DFT results

α-cristobalite SiO2(101) with 4.9 Si-CH3 per nm², etch step (*O)3Si(CH3) + H2O(g) → (*O)2Si(CH3)(OH) + *OH (H2O breaking the Si-O back bond), 1.63 nm² cell by r2SCAN+rVV10 (remark: charges from the smooth valence density) => Bader charge on the reacting Si in the TS 3.13 e, Bader charge on the reacting H in the TS 0.69 e